Simulation summary

compound & system & theory & remark & log10 of the reaction probability per collision from the gas (300 °C, if the layer doesn't block it) \\
\hline
reaction MoH2Cp2* → MoH2(cyclo[CCHCHCHCH])(Cp)* + H* on Mo(110) precovered with 11.4 H per nm² & surface cell area 1.75 nm² & harmonic transition-state theory on optB88-vdW//rev-vdW-DF2 & the same calculation in rev-vdW-DF2 missed its lab check on clean surfaces' barriers; the barrier may be far too high, as the path may not begin at the reactant's lowest pose; may be too fast, as any rise to the separated fragments isn't counted & 0.0 \\